First-principles data

At the DFT (PBEsol) level, In3GaAs3P (Amm2) shows a Debye temperature from elastic constants of 265.9 K. According to DFT (PBEsol), wurtzite aluminium antimonide (P63mc, no. 186) has a Debye temperature from elastic constants of 280.4 K. As measured, AlSb (zincblende, F-43m) has a Debye temperature of 292 K (300 K). At the DFT (PBE) level, LiCNS (P63mc, no. 186) shows a Debye temperature from elastic constants of 246.2 K. At the MACE-MPA-0 (machine-learned potential) level, In2GaP3 (Cm, no. 8) shows a Debye temperature from elastic constants of 310.8 K. At the DFT (PBE) level, NaZrS2 (R3m) shows a Debye temperature from elastic constants of 352.5 K. According to DFT (PBEsol), TiSiC2 (P-4m2, no. 115) has a Debye temperature from elastic constants of 592.7 K. According to DFT (r2SCAN), cobalt metal (Co) (Fm-3m, no. 225) has a Debye temperature from elastic constants of 511.0 K. In experiments on Co (Fm-3m), the Debye temperature is 410 K (cubic). According to DFT (PBEsol), HfCoSi (F-43m, no. 216) (using the VCoSi cell parameters) has a Debye temperature from elastic constants of 350.7 K.